formula & symmetry & theory & stiffness coefficient c46 [GPa] \\
\hline
AgCu3F9 & P21/m & DFT (r2SCAN) & 1.2 \\